Simulation summary

Task: estimate the r2SCAN+rVV10 result for the reaction Ru(EtCp)2 → C14H17Ru* + H* (by C-H scission; Ru(EtCp)2 = bis(ethylcyclopentadienyl)ruthenium) at a full inhibitor layer of methanesulfonic acid (bound by MeSO3H → CH3SO3* + ½ H2; 5.7 per nm²) on bare Ru(0001) (1.57 nm² cell) (remark: not checked against measurements; includes a rearrangement of the surface; the inhibitors move aside, over an unknown barrier).
Answer: ΔEr for forming the adsorbed products from the non-interacting reactants 0.89 eV